Computed values

Within PET-OMAD-S (machine-learned potential), Cd8S7Se in P3m1 (+4.5% uniaxial strain along [1-100], other dimensions held) is found to have a strain energy Es of 12.79 meV/atom and an applied uniaxial stress (σ > 0 for tension) of 3.560 GPa.